Compound	Space group	Case	Functional	E_vac − E_VBM [eV]
Ga₂CS	R3m	(112̄0) face, 7.0 Å thick	DFT (PBEsol)	5.23